Simulation summary

Formula & Space group & System & Method & Remark & Isotropic ²⁷Al HFCC [MHz] & ²⁷Al dipolar hyperfine coupling b (A$_∥$ = a$_{iso}$ + 2b) [MHz] \\
\hline
wurtzite AlN & P6$_3$mc, No. 186 & B–Ga defect pair (B$_\text{Al}$–Ga$_\text{Al}$), charge +1, spin 1/2, about C1 symmetry, nucleus: Al with 4 N at 1.86 to 1.88 Å, 1.88 Å from the atom with the most spin, the higher in isotropic coupling's size of 2 such & PBEsol on HSE06 geometries & the isotropic part lacks core polarization & -24.0 & 0.94 \\